MgTe<sub>7</sub> (C2, No. 5); DFT (r2SCAN); volume 36.0 Å³/atom